CuHg2AlS4 (I-4, tetragonal), self-localized electron
functional: DFT (r2SCAN)
remark: no self-trapped carrier was found
trapping energy: 0.00 eV

SrCa3Hf4O12 (Pm), self-trapped hole
functional: DFT (r2SCAN)
trapping energy: 0.72 eV
level above valence band: 1.92 eV
distortion energy: 1.20 eV
hopping barrier: 0.41 eV

Sn5W8O22 (P6_3/m, hexagonal), hole self-trapping
functional: DFT (r2SCAN)
trapping energy: 0.14 eV
level above valence band: 0.65 eV
distortion energy: 0.51 eV
hopping barrier: 0.09 eV

Y3TaO7 (C222_1, orthorhombic), self-localized electron
functional: DFT (r2SCAN)
trapping energy: 0.84 eV
level below conduction band: 2.05 eV
distortion energy: 1.21 eV

Ba2GeAs2 (P2_1/c, monoclinic), hole self-trapping
functional: r²SCAN+rVV10
remark: no self-trapped carrier was found
trapping energy: 0.00 eV

DyPS4 (I4_1/acd, tetragonal), self-localized electron
functional: DFT (r2SCAN)
trapping energy: 0.24 eV
level below conduction band: 1.31 eV
distortion energy: 1.07 eV

Ba3AlF9 (Pnma), self-trapped hole
functional: DFT (r2SCAN)
trapping energy: 1.40 eV
level above valence band: 3.56 eV
distortion energy: 2.16 eV
hopping barrier: 0.68 eV

NdGa3(BO3)4 (R32), self-trapped electron
functional: DFT (r2SCAN)
trapping energy: 0.82 eV
level below conduction band: 3.07 eV
distortion energy: 2.25 eV